Within r2SCAN+SOC, TiTe2S in P21/m (remark: doubtful: it includes the strain energy of another functional's geometry) is found to have a ΔE_mix vs. P21/m TiS3 and P21/m TiTe3 of 18.36 meV/atom.